{"formula": "rhombohedral Ca3La3Cr2N7", "sg": "R3", "xc": "r2SCAN meta-GGA", "maximum atomic magnetic moment μ_max [μB]": 1.06, "saturation magnetic polarisation J_s [T]": 0.00, "lowest energy among non-FM spin configurations, referenced to FM [meV per magnetic atom]": -31}